Within r2SCAN+rVV10, a trigonal SrRhO₆I(112̄0) slab in P312 (5.2 Å film) is found to have a γ_surf of 1.03 J m-2. Within GGA-PBEsol, a tetragonal ordered Zr₀.₂Ti₀.₈(110) slab in I4/m (13.9 Å film) is found to have a γ_surf of 2.05 J m-2. Within optB86b-vdW, a cubic Mg₆In₂N(111) slab in Fm3̄m (20.4 Å film) (remark: doubtful: it includes the strain energy of another functional's geometry) is found to have a γ_surf of 0.72 J m-2. Within GGA-PBEsol, a tetragonal ZrCoBC(100) slab in P4/nmm (8.4 Å film) is found to have a γ_surf of 3.13 J m-2. an orthorhombic AgCu₆(110) slab in Immm (10.5 Å film) was studied in r²SCAN, where its γ_surf equals 1.39 J m-2. The (110) surface of Zr3FeN in Cmcm (12.5 Å film) was studied in HSE (remark: doubtful: it includes the strain energy of another functional's geometry), where its γ_surf equals 2.22 J m-2. Within HSE, a tetragonal Ba₄Mg₅Y(110) slab in P4/mmm (11.6 Å film) (remark: doubtful: it includes the strain energy of another functional's geometry) is found to have a γ_surf of 0.47 J m-2. a hexagonal Pd₃Au₃Ga₂(101̄0) slab in P6̄2m (18.3 Å film) was studied in HSE (remark: doubtful: it includes the strain energy of another functional's geometry), where its γ_surf equals 1.17 J m-2. Within r2SCAN+SOC, an orthorhombic La₂WN₄(010) slab in Fddd (10.6 Å film) (remark: doubtful: it includes the strain energy of another functional's geometry) is found to have a γ_surf of 1.35 J m-2. Within r²SCAN, a tetragonal Ti₄MoN₄(100) slab in I4/m (9.9 Å film) is found to have a γ_surf of 2.43 J m-2. Within GGA-PBEsol, an orthorhombic K₂Ag₂GeS₄(001) slab in Fddd (10.4 Å film) is found to have a γ_surf of 0.21 J m-2. a trigonal sodium bismuthide(101̄1) slab in P3̄c1 (10.3 Å film) was studied in GGA-PBEsol, where its γ_surf equals 0.43 J m-2.